At the r2SCAN+rVV10 with PBEsol's Born charges and ε∞ level, a perovskite (CaTiO3)_8 cell with 1 O missing and In occupying 2 of the Ti positions (0 K clamped monodomain response, lowest-energy atomic arrangement found, zero-stress geometry in P1, axes apc ≤ bpc ≤ cpc) (remark: this method missed its lab check; the cell is polar, so this may be a frozen ferroelectric's response; r2SCAN+rVV10 overestimates undoped CaTiO3's permittivity) shows a Tr(ε_static)/3 of 67.7, an εa(0) of 78.3, a total (electronic + ionic) dielectric constant along b of 72.1 and a static εr along c of 52.6.
At the rev-vdW-DF2 level, CH2CHCH adsorbed on Ni-terminated δ-Ni2Si(100) (axes b < a < c) precovered with 15.3 Si per nm² (1.05 nm² cell) (remark: the surface itself rearranges) shows a net QTAIM charge on the adsorbate of -2.36 e, an adsorption-induced work function change of -0.43 eV and a largest harmonic frequency of the adsorbed species of 2984 cm-1.
According to DFT (PBEsol), wurtzite AlN with In on 4.17% of the cation sites and Gd on 4.17% of the cation sites (stress-free, one quasi-random Al44In2Gd2N48 cell, uniform polarization reversal through the layered hexagonal structure) (remark: the same calculation in r2SCAN+rVV10 missed its lab check; real films switch at far lower fields) has an intrinsic switching field from the maximum slope of the energy path, forward of 27.4 MV/cm and an intrinsic coercive field from the maximum slope of the switching path, backward of 27.0 MV/cm.
According to LAK on r2SCAN geometries, an In atom (bonded to 5 O; 3.70 Å from the defect) at interstitial H (charge -1; as H on metal; nearest metals Zn at 1.7 Å, Zn at 1.8 Å, Zn at 1.9 Å, Ga at 3.5 Å and In at 3.5 Å) in non-crystalline In–Ga–Zn oxide with [In]:[Ga]:[Zn] = 2:1:3 (remark: such values missed their lab check, which had only other elements; a learned potential made the glass; usually not the lowest form at this charge; includes a lasting rearrangement of the glass) has a ¹¹⁵In NMR quadrupolar coupling parameter C_Q of 299 MHz.
At the hybrid DFT (HSE06) level, Ge on Al's site next to Zn on Al's site in alpha-Al2O3 (R-3c) (charge +1, spin 1/2, about C1 symmetry, nucleus: Al with 6 O at 1.85 to 1.95 Å, 1.86 Å from the atom with the most spin) shows a ²⁷Al quadrupolar coupling constant of -1.89 MHz, an asymmetry parameter of the electric-field-gradient (EFG) tensor of 0.74, a Voronoi spin population of the atom of -0.003 electrons, a net s-electron spin within the atom's projector augmented-wave sphere of -0.001 electrons, a net p-electron spin within the atom's projector augmented-wave sphere of -0.001 electrons and an integrated d spin density inside the atomic PAW sphere of -0.001 electrons.
At the HSE06 ΔSCF on r2SCAN geometries level, Al on Si's site next to S on O's site in α-quartz SiO2 (P3221) (charge +3, atom: S with 2 O at 1.60 to 1.78 Å, part of the defect) (remark: such values missed their lab check, which had only other elements) shows a S 2p XPS chemical shift vs. S on the O site (q = 0) of 6.89 eV.
At the PBEsol on HSE06 geometries level, Bi_Si in β-trisilicon tetranitride (P6_3/m, hexagonal) (charge -2, spin 1/2, about Cs symmetry, nucleus: N with 2 Si at 1.66 to 1.67 Å and 1 Bi at 2.39 Å, 2.39 Å from the atom with the most spin, mean of 2 alike) shows a ¹⁴N isotropic hyperfine coupling constant of 24.9 MHz, a ¹⁴N anisotropic hyperfine constant b (A∥ = a + 2b) of 3.93 MHz, a ¹⁴N quadrupole coupling constant e²qQ/h of -1.81 MHz and a Voronoi spin population of the atom of 0.094 electrons.
At the DFT (r2SCAN) level, an O atom (bonded to 2 Ga and 1 Zn; 2.49 Å from the defect) at an O vacancy holding one H (charge -1; as H on metal; the missing O was bonded to 3 Ga; nearest metals Ga at 1.5 Å, Ga at 1.5 Å, Ga at 1.8 Å, Ga at 3.3 Å and Ga at 3.5 Å) in amorphous Ga-Zn mixed oxide with a molar Ga-to-Zn ratio of 5:1 (remark: not checked against measurements; a learned potential made the glass; metals trap two of the electrons; without the cell's charged background, about 0.2 eV higher per unit of positive charge; with the core hole its sign may differ) shows an initial-state O 1s core-level binding energy shift relative to the O average in the defect-free film of 0.40 eV and an initial-state O 1s core-level shift (CLS) from the same atom's binding energy in the pristine structure of -0.18 eV.
According to HSE06 ΔSCF, an O atom (bonded to 4 Al at 1.80 to 2.07 Å; 4.6 Å into the amorphous Al2O3 from the interface) in a stack of amorphous InGa3Zn2O8 with an amorphous Al2O3 overlayer (remark: atoms' shifts narrowly missed their lab check; one small model of the interface) has an O 1s BE shift (reference: mean peak position inside the amorphous Al2O3 film) of 0.45 eV.
At the DFT (r2SCAN) level, a nearest-neighbor Al_La–Zr_La pair in hexagonal lanthanum sesquioxide (P-3m1, trigonal) (charge +1, C1 but nearly Cs symmetry, local vibrational mode: the highest of 4 found about its light atoms) shows a modal KE fraction (O neighbour, 1.80 Å from defect Al) of 0.38, a kinetic energy distribution (KED) fraction for the Al atom in the defect of 0.30, a modal KE fraction (O neighbour, 1.77 Å from defect Al) of 0.11, a mode kinetic energy fraction on O at 1.81 Å from the defect Al atom (higher value of 2 such neighbors) of 0.07, a fraction of the mode's kinetic energy on an O atom 1.81 Å from the defect's Al (smaller fraction of 2 such atoms) of 0.06 and an angle between the c axis and the displacement of the defect Al atom of 40 deg.
At the r2SCAN+rVV10//rev-vdW-DF2 level, Al(C2H5)I2 on the (001) face of Al/Cu-terminated η2-CuAl in the b < c < a setting (remark: the same calculation in rev-vdW-DF2 missed its lab check on binding energies) shows a Gibbs adsorption energy within the harmonic approximation at 200 °C and 10 Pa of -1.03 eV, a Gibbs adsorption energy within the harmonic approximation at 300 °C and 10 Pa of -0.75 eV and a Gibbs adsorption energy within the harmonic approximation at 400 °C and 10 Pa of -0.47 eV.
At the DD-PBE0 on HSE06 geometries level, Fe on Ga's site next to interstitial N in wurtzite GaN (P63mc) (charge +1, spin 5/2, about C1 symmetry, nucleus: Ga with 4 N at 1.89 to 1.91 Å, 3.63 Å from the atom with the most spin) (remark: a state with opposed spins is lower; not HSE06's ground state) shows a CQ(⁶⁹Ga) of 46.1 MHz and a Voronoi spin population of the atom of -0.010 electrons.